{"compound": "4H-SiC", "system": "complex formed by boron replacing silicon and magnesium replacing silicon, Si_k–Si_k site pair, M(q = -2) = 1 μ_B, M(q = -3) = 0 μ_B, with the q = -3 state metastable", "method": "HSE", "remark": "the pair isn't bound at some charges", "mass-weighted structural difference ΔQ = (Σ mi ΔR_i²)^½ between charge states -2 and -3 [amu^½ Å]": 0.74, "maximum displacement of any atom between the q = -2 and q = -3 geometries [Å]": 0.07}
{"compound": "one P atom on free-standing monolayer 1H-MoS2 with two S vacancies, one in each face and as close as they can be", "system": "at the transition state for passing through", "method": "RPBE-D3(0) on r²SCAN+rVV10 geometries", "remark": "bonds of the sheet break open", "net spin moment [μ_B]": 1}